Computed values

formula, theory, initial-state Sc-C bond length for the ligand that is lost [Å], cumulative Wiberg-Mayer bond order of the leaving ligand to the remaining fragment, "relaxed force constant of the cleaved bond, before cleavage [N/m]", total Bader charge of the departing ligand in the reactant complex [e], De (frozen fragment geometries) [kJ mol⁻¹]
gas-phase reaction ScEt3 → ScEt2 + Et, PBE0-D3(BJ), 2.176, 0.71, 166, -0.61, 318